HfTaN2 (P-6m2), (11-20) surface, 9.1 Å film
functional: PBE
E_surf: 2.31 J/m^2

carbon dioxide (0001) (No. 152), 4.6 Å slab
functional: MACE-MPA-0 (machine-learned potential)
E_surf: -1.04 J/m^2